Calculated properties

SOGGA run on orthorhombic MnB(100) surface [No. 63], 5.8 Å thick film finished: magnetization M = 1.1 Bohr magnetons per atom
r2SCAN run on Ir2Cu3 [R-3m], (10-11) surface, 9.2 Å film finished: mean NN distance = 2.492 Å, film thickness (nucleus to nucleus) = 8.046 Å, separation of the closest pair of atoms = 2.438 Å
MS0 run on rhombohedral ordered Mg₀.₂₅Hg₀.₂₅Zn₀.₅Te [No. 160], neutral zinc vacancy defect (site 2 of 2), periodic cell with 32 atoms (remark: doubtful: the moment doesn't fit the electron count, so bands are partly filled on this k-mesh) finished: calculated largest energy gap near the Fermi level = 0.805 eV, calculated HOMO-LUMO gap = 0.000 eV
PBEsol run on V2W [P-3m1], (10-10) surface, 11.0 Å film finished: D(E) averaged from about 0.2 eV below to about 0.2 eV above E_F = 1.312 states/eV per atom